Relaxed structures from a DFT study of a Si dangling bond (backed by two Si and one O) near the interface of HfSiO4 on Si(001)

They can include metastable forms and reference structures, such as a clean host or a free molecule. Learned potentials proposed many of the starting structures, and made any amorphous part.

A reaction's end (H4Hf19O88Si123, charge +1, net moment 1 μB), relaxed in r2SCAN:
234
Lattice="10.8885 0 0 0 10.8885 0 -1.2979 0.0441 32.6726" pbc="T T T"
O 9.106 1.377 0.034
O 1.236 3.961 0.029
O 3.605 6.807 0.074
Si 0.257 5.239 0.42
Si 4.859 5.78 0.392
Si 5.646 10.239 0.415
Si 10.21 0.316 0.593
Si 8.046 2.506 0.583
Si 2.356 2.9 0.628
Si 7.447 8.637 0.598
Si 2.557 7.911 0.709
Si 6.465 1.23 1.749
Si 9.325 4.164 1.685
Si 0.85 1.598 1.82
Si 6.477 6.855 1.771
Si 3.908 9.464 1.839
Si 3.883 4.146 1.854
Si 9.172 9.557 1.894
Si 1.108 6.717 2.041
H 1.522 0.3 2.365
Si 5.199 2.682 3.125
Si 7.901 5.47 3.066
Si 10.563 8.154 3.208
Si 7.837 0.018 3.27
Si 10.531 2.873 3.316
Si 2.512 5.406 3.347
Si 5.164 8.1 3.289
Si 2.664 10.673 3.401
Si 6.572 4.073 4.486
Si 3.821 1.428 4.589
Si 9.212 1.392 4.601
Si 9.193 6.802 4.556
Si 1.062 9.458 4.62
Si 6.502 9.518 4.621
Si 1.092 4.101 4.673
Si 3.829 6.79 4.686
Si 10.613 0.021 5.928
Si 5.224 5.405 5.939
Si 2.425 2.707 5.996
Si 7.877 2.753 5.952
Si 10.577 5.476 5.955
Si 2.44 8.146 6.011
Si 7.867 8.153 5.962
Si 5.141 10.893 5.96
Si 1.071 1.341 7.348
Si 6.515 1.38 7.301
Si 3.827 4.079 7.303
Si 9.239 4.1 7.33
Si 1.048 6.805 7.336
Si 6.53 6.785 7.343
Si 3.787 9.543 7.349
Si 9.251 9.532 7.284
Si 2.445 5.444 8.648
Si 7.88 10.887 8.638
Si -0.29 2.728 8.688
Si 5.17 2.731 8.673
Si 7.891 5.444 8.717
Si -0.292 8.187 8.674
Si 5.156 8.162 8.692
Si 2.43 10.888 8.723
Si 3.824 1.384 10.037
Si 9.21 1.357 10.026
Si 1.104 4.094 10.027
Si 3.77 6.803 10.044
Si 9.251 6.835 10.049
Si 6.542 9.533 10.035
Si 6.509 4.08 10.066
Si 1.061 9.512 10.065
Si 5.185 0.021 11.386
Si 7.846 2.688 11.419
Si 2.493 2.765 11.389
Si -0.253 5.474 11.373
Si 5.14 5.459 11.408
Si 2.42 8.152 11.434
Si 7.887 8.177 11.424
Si -0.322 10.883 11.378
Si 1.099 1.367 12.633
Si 9.244 4.103 12.662
Si 3.829 9.544 12.721
Si 6.486 1.343 12.847
Si 3.828 4.112 12.828
Si 1.067 6.793 12.826
Si 6.492 6.82 12.768
Si 9.229 9.547 12.803
Si -0.233 2.747 13.931
Si 2.439 0.031 14.004
Si 7.853 5.392 14.043
Si 5.166 8.236 14.145
Si 5.152 2.737 14.24
Si 2.468 5.467 14.207
Si -0.322 8.164 14.166
Si 7.847 10.855 14.212
Si 9.313 1.441 15.296
Si 1.05 4.032 15.418
Si 9.084 6.816 15.433
Si 1.148 9.557 15.401
Si 3.664 1.374 15.504
Si 6.601 4.069 15.575
Si 3.853 6.865 15.555
Si 6.518 9.489 15.687
Si -0.132 0.187 16.608
Si -0.499 5.301 16.589
Si 5.622 5.868 16.717
Si 8.355 2.964 16.796
Si 2.732 8.525 16.826
Si 4.894 10.788 16.826
Si 2.008 2.441 16.884
Si 7.318 7.54 16.889
O 9.36 4.199 17.248
O 0.899 1.267 17.365
O 3.845 9.639 17.52
H 9.98 10.325 17.624
O 0.32 6.182 17.676
O 5.351 0.819 18.109
O 8.194 2.042 18.099
H 5.251 5.508 18.107
O 2.06 8.216 18.284
O 2.368 2.987 18.362
O 7.624 7.541 18.5
Hf 0.57 7.173 19.317
O 3.14 0.65 19.615
Si 4.773 1.007 19.605
O -0.33 0.462 19.837
O 9.898 8.573 19.775
Hf 3.182 9.425 19.897
Hf 8.825 1.735 19.959
Hf 1.505 2.109 19.978
O 9.799 5.896 20.009
O -0.129 3.271 20.146
O 4.146 7.743 20.077
O 5.079 2.457 20.223
O 4.324 5.058 20.248
O 7.496 0.401 20.308
O 1.935 6.264 20.329
O 1.255 9.225 20.343
Hf 8.23 7.302 20.368
O 8.309 3.65 20.453
Si -0.244 9.854 20.508
O 5.189 10.547 20.475
Si 9.702 4.399 20.724
Si 3.508 6.383 20.732
Si 4.231 3.63 21.002
O 2.69 3.18 21.087
O 7.585 8.999 21.276
Si 6.608 10.374 21.445
O 7.028 6.24 21.659
O 1.376 0.961 21.879
O 9.319 1.677 22.111
O 3.158 9.768 22.052
O -0.64 9.92 22.072
O 9.949 4.742 22.299
O 3.619 6.593 22.312
O 9.28 7.372 22.351
O 4.891 3.89 22.495
O 5.724 9.256 22.614
Si 2.657 0.306 22.705
O 6.902 0.577 22.662
O 3.83 1.359 22.911
Si 8.004 1.681 23.126
Si 9.649 6.045 23.226
Hf 7.336 8.015 23.2
Hf -0.194 0.417 23.307
Hf 6.536 5.056 23.318
Hf 4.123 8.205 23.332
O 7.306 3.114 23.378
O 5.726 6.978 23.912
O 2.074 8.01 24.028
O 8.235 5.905 24.055
O 1.839 10.915 24.091
Hf 4.581 2.679 24.188
O 0.029 6.203 24.191
O 8.894 1.015 24.358
O 7.834 9.15 24.669
Si 1.331 6.835 24.888
O 5.659 1.29 25.033
O -0.241 10.043 24.958
O 5.612 4.395 25.162
O 2.43 5.68 25.216
O 3.962 9.249 25.175
O 3.017 3.125 25.315
Hf 1.725 9.458 25.705
Hf 8.851 10.341 25.791
Si 2.522 4.394 26.193
O 0.956 7.703 26.206
Si 5.895 1.108 26.597
Si 4.526 9.295 26.695
O 7.433 0.683 26.934
O 1.063 4.268 26.922
O -1.053 1.203 26.964
O 5.679 8.216 27.058
O 5.02 10.765 27.137
Hf 5.711 4.439 27.188
O 1.254 10.705 27.185
O 5.622 2.513 27.309
O 3.577 4.62 27.441
O 9 9.201 27.405
O 3.172 9.084 27.547
O 7.625 4.733 27.726
Si 0.227 0.806 27.814
O 1.11 2.045 28.459
O 5.2 6.166 28.601
Si 5.831 7.666 28.601
Hf 8.415 1.114 28.676
Hf 0.593 4.128 28.769
O 9.565 3.236 28.895
Si 8.489 8.915 28.898
Si 8.638 4.625 28.98
O 7.413 7.688 28.983
O -0.932 5.642 29.056
O -0.564 0.29 29.174
O 3.44 0.856 29.173
O 5.236 3.832 29.524
O 7.848 10.285 29.469
O 1.619 5.775 29.606
O 4.951 8.562 29.602
Hf 3.386 9.761 29.62
Si 2.242 1.749 29.693
Hf 3.678 5.082 29.651
O 7.17 2.097 29.778
O -1.074 8.535 29.82
O 2.383 3.373 29.934
O 1.619 8.864 29.913
O 7.709 4.577 30.324
Si 6.532 3.426 30.404
Hf 0.166 7.047 30.369
O 1.453 0.861 30.804
Hf 0.216 10.159 30.757
O 4.005 5.431 31.548
O 3.815 10.244 31.564
O -0.956 6.128 31.707
O 6.067 3.236 31.941
H 6.6 8.278 31.912
O -1.153 10.709 32.01
O 0.437 8.444 32.052

A reaction's end (H4Hf19O88Si123, charge +1, net moment 1 μB), relaxed in HSE06:
234
Lattice="10.8885 0 0 0 10.8885 0 -1.2979 0.0441 32.6726" pbc="T T T"
O 1.194 3.936 0.098
O 3.601 6.818 0.107
O 9.25 1.428 0.166
Si 4.828 5.771 0.442
Si 0.249 5.228 0.466
Si 5.624 10.246 0.458
Si 8.108 2.501 0.634
Si 7.428 8.656 0.641
Si 10.351 0.345 0.706
Si 2.551 7.926 0.731
Si 2.274 2.885 0.763
Si 9.328 4.183 1.737
Si 6.483 1.239 1.767
Si 6.451 6.873 1.8
Si 3.844 4.152 1.909
Si 3.843 9.528 1.864
Si 9.184 9.573 1.896
Si 1.039 1.414 2.061
Si 1.103 6.73 2.068
Si 7.888 5.49 3.091
Si 5.192 2.685 3.15
Si 10.556 8.174 3.227
Si 2.469 10.884 3.236
Si 7.851 0.03 3.284
Si 10.575 2.851 3.296
Si 5.125 8.149 3.284
Si 2.506 5.429 3.388
Si 6.563 4.086 4.492
Si 3.808 1.386 4.573
Si 9.221 1.428 4.6
Si 9.19 6.817 4.564
Si 1.079 9.525 4.568
Si 6.498 9.532 4.617
Si 1.08 4.104 4.684
Si 3.822 6.828 4.696
Si 10.611 0.033 5.913
Si 5.218 5.426 5.938
Si 5.144 0.024 5.957
Si 2.444 2.709 5.979
Si 7.874 2.772 5.953
Si 10.574 5.491 5.959
Si 2.421 8.197 5.984
Si 7.862 8.169 5.962
Si 1.073 1.355 7.325
Si 6.515 1.393 7.292
Si 3.822 4.094 7.289
Si 9.237 4.115 7.325
Si 1.052 6.838 7.312
Si 6.529 6.798 7.335
Si 3.786 9.56 7.332
Si 9.249 9.552 7.27
Si 7.881 0.015 8.633
Si 2.443 5.466 8.631
Si 2.428 0.015 8.71
Si -0.287 2.737 8.676
Si 5.168 2.747 8.664
Si 7.889 5.457 8.715
Si -0.295 8.204 8.662
Si 5.15 8.176 8.682
Si 3.819 1.397 10.017
Si 9.213 1.368 10.009
Si 1.105 4.109 10.001
Si 3.77 6.816 10.026
Si 9.25 6.85 10.03
Si 1.063 9.525 10.045
Si 6.538 9.546 10.014
Si 6.508 4.09 10.052
Si 5.179 0.033 11.371
Si 7.848 2.695 11.409
Si 2.489 2.781 11.378
Si -0.252 5.484 11.355
Si 5.138 5.469 11.398
Si 2.42 8.165 11.423
Si 7.882 8.187 11.411
Si -0.323 10.891 11.369
Si 1.101 1.374 12.611
Si 9.244 4.116 12.636
Si 6.488 6.833 12.746
Si 3.831 9.554 12.701
Si 6.482 1.351 12.824
Si 3.829 4.12 12.81
Si 1.069 6.796 12.8
Si 9.225 9.552 12.78
Si -0.237 2.756 13.922
Si 2.441 0.042 13.998
Si 7.854 5.397 14.031
Si -0.323 8.163 14.141
Si 5.166 8.243 14.136
Si 5.153 2.745 14.226
Si 2.47 5.476 14.193
Si 7.835 10.854 14.192
Si 9.3 1.437 15.261
Si 1.06 4.035 15.393
Si 9.083 6.824 15.406
Si 1.148 9.548 15.365
Si 3.671 1.387 15.485
Si 3.855 6.872 15.536
Si 6.606 4.072 15.554
Si 6.519 9.488 15.67
Si -0.146 0.173 16.558
Si -0.495 5.305 16.572
Si 5.624 5.869 16.697
Si 8.362 2.954 16.788
Si 2.73 8.533 16.817
Si 4.892 10.792 16.82
Si 1.996 2.43 16.874
Si 7.325 7.536 16.887
O 9.366 4.194 17.2
O 0.892 1.249 17.276
O 3.839 9.647 17.483
H 9.979 10.325 17.593
O 0.307 6.187 17.656
O 5.349 0.808 18.107
O 8.221 2.042 18.092
H 5.239 5.498 18.08
O 2.056 8.22 18.263
O 2.333 2.951 18.358
O 7.641 7.532 18.487
Hf 0.586 7.169 19.306
O 3.154 0.649 19.621
Si 4.785 1.003 19.609
O -0.318 0.446 19.828
O 9.916 8.562 19.767
Hf 3.196 9.431 19.939
Hf 8.836 1.719 19.968
Hf 1.528 2.116 20.028
O 9.818 5.886 20.005
O 4.151 7.741 20.044
O 5.089 2.455 20.216
O -0.109 3.264 20.164
O 4.353 5.058 20.248
O 7.495 0.397 20.306
O 1.961 6.256 20.295
O 1.267 9.208 20.339
O 8.334 3.64 20.435
Hf 8.243 7.292 20.372
Si -0.23 9.842 20.506
O 5.196 10.545 20.48
Si 9.716 4.393 20.724
Si 3.527 6.385 20.713
Si 4.264 3.635 21.01
O 2.722 3.196 21.098
O 7.592 8.99 21.27
Si 6.619 10.365 21.45
O 7.059 6.231 21.661
O 1.391 0.956 21.892
O 9.328 1.655 22.103
O 3.167 9.772 22.063
O -0.619 9.91 22.064
O 9.951 4.739 22.296
O 3.627 6.613 22.286
O 9.296 7.365 22.338
O 4.92 3.885 22.5
O 5.737 9.247 22.61
Si 2.664 0.305 22.731
O 6.919 0.568 22.66
O 3.825 1.364 22.931
Si 8.024 1.668 23.128
Si 9.665 6.045 23.218
Hf 7.351 8.006 23.199
Hf -0.187 0.39 23.324
Hf 6.569 5.035 23.34
O 7.354 3.112 23.37
Hf 4.143 8.192 23.352
O 5.742 6.965 23.899
O 2.096 7.99 24.039
O 8.257 5.919 24.055
O 1.84 10.904 24.105
Hf 4.565 2.695 24.21
O 0.052 6.194 24.167
O 8.913 0.995 24.351
O 7.853 9.137 24.662
Si 1.343 6.82 24.888
O 5.667 1.322 25.025
O -0.24 10.027 24.958
O 5.628 4.386 25.165
O 2.433 5.664 25.225
O 3.966 9.22 25.185
O 3.007 3.123 25.337
Hf 1.736 9.434 25.735
Hf 8.857 10.319 25.809
Si 2.522 4.391 26.22
O 0.953 7.681 26.199
Si 5.907 1.107 26.584
Si 4.517 9.286 26.711
O 7.437 0.674 26.92
O 1.07 4.271 26.945
O -1.068 1.172 26.966
O 5.636 8.18 27.085
O 5.048 10.749 27.088
Hf 5.712 4.432 27.22
O 1.186 10.633 27.219
O 5.638 2.505 27.307
O 8.972 9.175 27.419
O 3.589 4.611 27.453
O 3.149 9.119 27.538
O 7.625 4.727 27.745
Si 0.198 0.775 27.832
O 1.121 2.012 28.409
O 5.177 6.148 28.649
Si 5.785 7.657 28.636
Hf 8.398 1.099 28.684
Hf 0.592 4.092 28.786
O 9.562 3.211 28.887
Si 8.463 8.895 28.916
Si 8.642 4.599 28.992
O 7.367 7.692 29.011
O 3.525 0.841 29.083
O -0.926 5.606 29.073
O -0.599 0.306 29.197
O 7.839 10.271 29.477
Si 2.298 1.692 29.589
O 5.255 3.818 29.557
O 4.886 8.562 29.604
Hf 3.674 5.04 29.707
O 1.611 5.711 29.652
Hf 3.336 9.779 29.684
O 7.173 2.08 29.794
O -1.098 8.507 29.833
O 2.399 3.305 29.896
O 1.599 8.78 29.937
O 7.724 4.553 30.335
Si 6.552 3.403 30.436
Hf 0.166 7.012 30.401
O 1.565 0.667 30.618
Hf 0.18 10.098 30.748
O 3.966 5.383 31.601
O 3.841 10.261 31.588
O -0.946 6.097 31.74
H 6.561 8.297 31.949
O 6.124 3.193 31.972
O 0.409 8.418 32.068
O -1.037 10.778 32.079
H 1.67 2.223 32.341

A reaction's end (H4Hf19O88Si123, charge +1, net moment 1 μB), relaxed in HSE06:
234
Lattice="10.8885 0 0 0 10.8885 0 -1.2979 0.0441 32.6726" pbc="T T T"
O 1.159 3.907 0.106
O 3.593 6.818 0.105
O 9.218 1.431 0.193
Si 4.824 5.769 0.421
Si 5.588 10.237 0.446
Si 10.022 0.09 0.511
Si 0.23 5.224 0.464
Si 7.345 8.6 0.627
Si 8.056 2.516 0.65
Si 2.303 2.884 0.688
Si 2.544 7.925 0.729
H 0.364 0.487 1.485
Si 9.309 4.183 1.731
Si 6.452 1.223 1.768
Si 6.417 6.835 1.824
Si 3.859 4.135 1.876
Si 3.841 9.513 1.876
Si 9.06 9.461 1.952
Si 1.101 6.716 2.057
Si 1.242 1.541 2.231
Si 7.883 5.48 3.107
Si 5.184 2.674 3.155
Si 10.565 8.15 3.236
Si 7.813 0.026 3.301
Si 10.538 2.855 3.306
Si 5.113 8.132 3.301
Si 2.542 10.854 3.321
Si 2.501 5.408 3.369
Si 6.556 4.076 4.505
Si 3.847 1.391 4.635
Si 9.215 1.398 4.613
Si 9.187 6.806 4.582
Si 1.068 9.519 4.59
Si 6.484 9.514 4.644
Si 1.083 4.093 4.687
Si 3.809 6.804 4.703
Si 10.608 0.023 5.935
Si 5.212 5.417 5.948
Si 5.162 0.011 6.002
Si 2.441 2.704 5.998
Si 7.872 2.759 5.958
Si 10.577 5.478 5.968
Si 2.416 8.18 5.992
Si 7.861 8.159 5.978
Si 1.071 1.348 7.347
Si 6.53 1.385 7.324
Si 3.82 4.088 7.31
Si 9.236 4.104 7.335
Si 1.05 6.825 7.33
Si 9.246 9.541 7.292
Si 6.524 6.788 7.351
Si 3.78 9.546 7.352
Si 2.442 5.459 8.645
Si -0.289 2.732 8.687
Si 5.17 2.74 8.674
Si 7.888 5.447 8.719
Si -0.295 8.194 8.672
Si 5.149 8.167 8.692
Si 2.427 10.894 8.722
Si 7.89 10.896 8.654
Si 3.821 1.391 10.032
Si 9.218 1.364 10.032
Si 1.103 4.104 10.018
Si 3.769 6.809 10.044
Si 9.249 6.841 10.044
Si 6.538 9.539 10.031
Si 6.508 4.085 10.067
Si 1.059 9.518 10.062
Si 5.183 0.029 11.376
Si 7.846 2.692 11.416
Si 2.492 2.775 11.38
Si -0.254 5.48 11.362
Si 5.139 5.465 11.402
Si 2.419 8.159 11.428
Si 7.884 8.182 11.415
Si -0.318 10.888 11.378
Si 1.103 1.375 12.624
Si 9.244 4.111 12.651
Si 3.83 9.552 12.709
Si 6.483 1.347 12.837
Si 3.829 4.117 12.819
Si 1.066 6.796 12.814
Si 6.492 6.826 12.757
Si 9.226 9.551 12.792
Si -0.234 2.754 13.915
Si 2.445 0.039 13.99
Si 7.853 5.397 14.028
Si -0.324 8.166 14.147
Si 5.168 8.242 14.128
Si 5.153 2.743 14.227
Si 2.469 5.472 14.191
Si 7.841 10.855 14.199
Si 9.307 1.445 15.274
Si 1.051 4.037 15.4
Si 9.084 6.821 15.415
Si 1.151 9.557 15.373
Si 3.669 1.381 15.49
Si 3.858 6.873 15.532
Si 6.605 4.073 15.557
Si 6.515 9.489 15.675
Si -0.132 0.187 16.568
Si -0.5 5.304 16.565
Si 5.626 5.875 16.691
Si 8.356 2.967 16.779
Si 2.735 8.531 16.804
Si 4.893 10.791 16.814
Si 2.004 2.438 16.86
Si 7.323 7.542 16.874
O 9.36 4.201 17.214
O 0.901 1.261 17.314
O 3.838 9.647 17.503
H 9.989 10.33 17.595
O 0.306 6.181 17.662
O 5.348 0.813 18.103
O 8.202 2.059 18.092
H 5.243 5.511 18.076
O 2.35 2.973 18.343
O 2.066 8.214 18.26
O 7.636 7.539 18.483
Hf 0.582 7.172 19.294
O 3.151 0.656 19.616
Si 4.782 1.01 19.6
O -0.332 0.461 19.823
O 9.912 8.568 19.764
Hf 8.826 1.739 19.949
Hf 3.191 9.428 19.877
Hf 1.52 2.12 19.977
O 9.811 5.897 20.008
O 4.149 7.747 20.054
O 5.085 2.461 20.214
O -0.121 3.269 20.15
O 4.34 5.066 20.247
O 7.496 0.41 20.308
O 1.95 6.269 20.306
O 1.265 9.232 20.314
Hf 8.242 7.304 20.352
O 8.325 3.654 20.451
Si -0.234 9.855 20.49
O 5.196 10.551 20.471
Si 9.714 4.402 20.722
Si 3.518 6.392 20.714
Si 4.246 3.636 20.996
O 2.707 3.191 21.077
O 7.587 8.998 21.263
Si 6.615 10.375 21.437
O 7.049 6.245 21.659
O 1.382 0.966 21.871
O 3.164 9.772 22.043
O 9.32 1.671 22.107
O -0.621 9.92 22.052
O 9.96 4.747 22.294
O 3.625 6.618 22.291
O 9.287 7.373 22.344
O 4.902 3.89 22.49
O 5.733 9.254 22.607
Si 2.658 0.306 22.694
O 6.911 0.568 22.661
O 3.82 1.362 22.922
Si 8.009 1.675 23.121
Si 9.657 6.05 23.217
Hf 7.344 8.013 23.185
Hf -0.192 0.414 23.291
Hf 6.553 5.054 23.311
Hf 4.133 8.209 23.331
O 7.309 3.104 23.375
O 5.735 6.973 23.893
O 8.247 5.906 24.047
O 2.089 8 24.036
O 1.833 10.907 24.071
Hf 4.58 2.683 24.187
O 0.039 6.205 24.179
O 8.901 1.009 24.349
O 7.85 9.134 24.665
Si 1.331 6.835 24.891
O -0.242 10.048 24.946
O 5.642 1.295 25.047
O 5.625 4.39 25.163
O 2.421 5.681 25.241
O 3.957 9.247 25.189
O 3.025 3.138 25.32
Hf 1.718 9.463 25.689
Hf 8.85 10.334 25.781
Si 2.525 4.392 26.208
O 0.945 7.713 26.194
Si 5.893 1.104 26.605
Si 4.514 9.294 26.709
O 7.431 0.674 26.931
O 1.074 4.254 26.94
O -1.059 1.195 26.973
O 5.652 8.2 27.071
O 5.025 10.759 27.148
Hf 5.712 4.433 27.188
O 1.263 10.733 27.15
O 5.636 2.508 27.322
O 8.999 9.202 27.404
O 3.584 4.612 27.454
O 3.165 9.096 27.565
O 7.622 4.724 27.74
Si 0.229 0.799 27.81
O 1.093 2.035 28.48
O 5.199 6.148 28.621
Si 5.821 7.652 28.61
Hf 8.421 1.096 28.672
Hf 0.585 4.118 28.779
O 9.559 3.221 28.894
Si 8.49 8.903 28.893
Si 8.63 4.602 28.991
O 7.405 7.687 28.975
O -0.942 5.617 29.081
O -0.555 0.26 29.162
O 3.409 0.847 29.207
O 7.856 10.271 29.47
O 5.236 3.813 29.57
O 1.605 5.76 29.631
O 4.947 8.544 29.616
Hf 3.392 9.755 29.64
Si 2.213 1.74 29.72
Hf 3.68 5.057 29.681
O 7.182 2.072 29.792
O -1.078 8.509 29.818
O 2.365 3.362 29.948
O 1.614 8.888 29.927
O 7.71 4.55 30.336
Si 6.543 3.393 30.425
Hf 0.142 7.018 30.398
O 1.413 0.871 30.835
Hf 0.214 10.144 30.759
O 3.974 5.415 31.58
O 3.804 10.249 31.58
O -0.952 6.093 31.741
O 6.109 3.179 31.965
H 6.546 8.257 31.954
O -1.254 10.652 31.959
O 0.421 8.439 32.06
